When YBO2Se [Cmc21] is calculated with r2SCAN meta-GGA, the upper limit of the energy barrier to polarisation reversal is 290 meV/atom, the upper bound on the polar well depth is 290 meV/atom, the upper bound on the ideal switching field is 122 MV/cm and the energy difference ΔE (non-polar reference minus polar structure) is 290 meV/atom. When Ca2In2O5 [Ima2] is calculated with r2SCAN meta-GGA, the upper limit of the energy barrier to polarisation reversal is 61.0 meV/atom, the upper bound on the polar well depth is 35.5 meV/atom, the upper bound on the ideal switching field is 21.8 MV/cm and the energy difference ΔE (non-polar reference minus polar structure) is 61.0 meV/atom.